hybrid DFT (HSE06) predicts that Mn on Ga's site next to interstitial N in wurtzite GaN [P63mc] (charge -1, spin 2, about Cs symmetry, nucleus: Ga with 4 N at 1.92 to 1.96 Å, 3.19 Å from the atom with the most spin, mean of 2 alike) (remark: the isotropic part lacks core polarization) has a gallium-69 contact hyperfine constant of 11.4 MHz and an axial hyperfine coupling constant b of ⁶⁹Ga (with A∥ = a + 2b) of 0.77 MHz.